First-principles data

r2SCAN+rVV10 run on cubic ZrN (100)/monoclinic NdPO₄ (010) interface finished: shortest interfacial contact distance = 2.26 Å, interfacial dipole shift = -0.40 eV
r2SCAN+rVV10 run on monoclinic MoTe₂ (001)/zircon-type HfSiO₄ (100) interface finished: shortest interfacial contact distance = 3.07 Å, interfacial dipole shift = -0.04 eV
a dielectric-dependent hybrid + spin-orbit coupling run on BaSn0.5Ti0.5O3/LaScO3 on BaSn0.5Ti0.5O3(001) (remark: this method failed a lab check: barrier for electrons) finished: ΔE_c (second layer relative to the first layer) = 1.557 eV
r2SCAN+rVV10 run on face-centered cubic Au (111)/orthorhombic NiGe (101) interface finished: work of separation = 2.44 J/m², shortest interfacial contact distance = 2.52 Å, contact potential V_c = 0.55 eV